Calculated properties

hafnium(IV) oxide (Pca2_1), titanium at the hafnium position (Ti_Hf), charge -1, spin 1/2, about C1 symmetry, nucleus: O with 3 Hf at 2.09 to 2.20 Å and 1 Ti at 2.18 Å, 2.18 Å from the atom with the most spin | PBEsol on HSE06 geometries (remark: the electron may be partly the host's own) | isotropic ¹⁷O HFCC: 2.33 MHz | anisotropic ¹⁷O hyperfine coupling constant b (A∥ = a + 2b): -2.42 MHz | electric quadrupole interaction constant eQV_zz/h of O-17: -1.50 MHz | integrated spin magnetization in the atom's Voronoi volume: 0.017 electrons
gas-phase proton-transfer reaction Nb(OH)3Cl2 + H2O → Nb(OH)4Cl + HCl | r2SCAN-D4//ωB97X-D3(BJ) (remark: the same calculation in ωB97M-V missed its lab check on activation energies; DFT didn't confirm the whole path) | enthalpy change at 298 K from the separated reactants to the singlet activated complex of step 1 of 2: -9.1 kJ/mol
an O vacancy in amorphous In-Al oxide (In:Al = 2:1), 10 sampled sites that can trap electrons, Fermi level at the conduction band minimum | HSE06 (relaxed in HSE06) (remark: a learned potential made the glass; not checked against measurements) | percentage of sites whose stable charge state is 0: 50 % | percentage of sites whose stable charge state is +2: 50 %
surface reaction SiH2Br(ads) → SiH2(ads) + Br(ads) on ScSi(010) with mixed Sc/Si termination (c < a < b) | harmonic transition-state theory on r2SCAN+rVV10//rev-vdW-DF2 (remark: the same calculation in rev-vdW-DF2 missed its lab check on barriers; no saddle was found on the path) | log10 of the site-normalized backward rate constant in s⁻¹ at unit coverages, 300 °C: 5.6
Cl-for-Si substitutional defect at the coincidence heterointerface between C54 TiSi2(001) and N-terminated wurtzite AlN(000-1), one solute atom per 0.79 nm², matched at 4:9 surface cells, rotated by 0.1°, AlN strained by 2.5% and 1.9%, with a the shortest axis and c the longest | RPBE (remark: the same calculation in r2SCAN missed its lab check; an idealized interface, with no sites tried inside the AlN; may depend strongly on the coverage; the conductor would break within itself first; the fracture surfaces are metastable) | change in Griffith work of interfacial separation per solute atom (Rice-Wang, negative if embrittling), solute on the TiSi2 fracture surface: -2.75 eV
unsupported 6-cation-layer ZrO2 (100) slab cleaved from the centrosymmetric orthorhombic Pbcn phase, indexed on a 5.0 × 5.6 × 5.2 Å cell, bare | r2SCAN+rVV10 (remark: not checked against measurements; the Pbcn crystal isn't quite a minimum; it may have no barrier to the lower form; only metastable) | surface stress σs parallel to the 5.18 Å side of the cell (+ tensile, − compressive): 2.60 N/m | surface stress perpendicular to the 5.18 Å cell edge (tensile positive): 8.61 N/m | surface shear stress magnitude along the 5.18 Å cell vector: 2.34 N/m
a-Al2O3 between two Mo(110) contacts (6.2 extra O/nm²), O atom (bonded to 1 B at 1.37 Å and 1 Al at 1.77 Å with an angle of 119°; bonded to the added B; 2.5 Å into the amorphous Al2O3 from the electrode's outer plane) at interstitial B (1.2 Å outside the electrode's outer plane) in a stack | r2SCAN ΔSCF (remark: atoms' shifts narrowly missed their lab check; one small model of the interface; the stack has a lower, rebuilt form; includes a wider rearrangement of the stack; atoms move off their sites) | ΔBE (O 1s, same atom, with defect minus without): 0.67 eV
SiO2(101) (α-cristobalite, 4.9 single silanols/nm²), band of the O-H stretch of OH bonded to Ru (one mode per cell) at the reacting site after the step O-Ru(C5H5)* + H2O + H2O → O-Ru(OH)* + CpH + H2O (earlier: RuCp2 binds at O-H and loses Cp as CpH), 1.6 nm² cell | r2SCAN+rVV10 (remark: the product may have lower forms) | mean bond distance of the stretching bonds: 0.961 Å | Cartesian IFC between the bonded atoms in the bond direction: 50.4 eV/Å²
Si–N bond cleavage in Si(NH2)(OH)2-NHSiH3 (a silicon nitride cluster model) by HF2⁻ with NH4⁺ in aqueous solution, 3 further explicit waters, etchant at 1 mol/L, its parts already together, a second alternative to the lowest path found, associative path | ωB97M-V/SMD//B3LYP-D4 (remark: this method missed its lab check; ωB97M-V's Si-N barriers are far below those from measured etch rates) | overall free-energy barrier ΔG‡ (25 °C, largest climb from the reactants or any earlier minimum): 61.3 kJ/mol
amorphous In-Ga-Zn-O (In:Ga:Zn = 1:2:1), O atom (bonded to 1 In and 2 Ga; to 1 In, 2 Ga and 1 Zn without the defect; 2.66 Å from the defect) at an O vacancy holding one H (charge +1; as H on metal; the missing O was bonded to 2 In, 1 Ga and 1 Zn; nearest metals Zn at 2.0 Å, In at 2.2 Å, In at 2.3 Å, Ga at 2.5 Å and In at 3.3 Å) | HSE06 on r2SCAN geometries (remark: such values missed their lab check; a learned potential made the glass) | ¹⁷O QCC (C_Q): 4.29 MHz
initially clean Ag(111) after adsorption of 20.8 F atoms per nm², removal of one surface atom as Ag(g), 0.86 nm² cell | RPBE//r2SCAN+rVV10 (remark: not checked against measurements; a rebuilt layer, which a real surface needn't reach; an upper bound) | removal energy at the easiest site found, with any ligands taken from the surface: 2.07 eV
4H-carborundum, palladium at the silicon position (Pd_Si), 4H polytype, charge +1, spin 1/2, on the hexagonal site of Si, about C3v symmetry, nucleus: Si with 4 C at 1.86 to 1.88 Å, 1.86 Å from the atom with the most spin, mean of 3 alike | DD-PBE0 on HSE06 geometries (remark: the isotropic part lacks core polarization) | Si-29 contact hyperfine constant: 16.1 MHz | anisotropic part b of the silicon-29 hyperfine interaction (where A∥ = a + 2b): -0.18 MHz